Calculated properties

Formula; Space group; System; Theory; Result; measured
Ir3Ni; Pmmm; neutral Ni antisite on the Ir site (next to 10 Ir and 2 Ni), 32-atom supercell, Ir-rich conditions; PET-OMAD-S (machine-learned potential); formation enthalpy 0.3 eV; -
WIr3Co2; -; (110)-oriented film, ~8 Å thick, indexed on the ordered crystal's axes, outermost Co replaced by Ni; BEEF-vdW; "DOS within ~0.2 eV of EF 1.345 states/eV per atom; DOS spin polarization near EF -16.31 %; maximum spin magnetic moment on a single atom 1.210 Bohr magnetons"; -
germanium disulfide (GeS2); P4_2/nmc; -; GGA-PBEsol; "theoretical largest energy gap near the Fermi level 1.075 eV; theoretical ε(lowest unoccupied) − ε(highest occupied) 1.075 eV"; GeS2 (amorphous): optical gap 3.07 eV (298 K, Tauc gap)
Mo4SSe2Te5; Cm; neutral Mo vacancy (site 3 of 4), 24-atom cell; HSE; theoretical ε(lowest unoccupied) − ε(highest occupied) 0.000 eV; -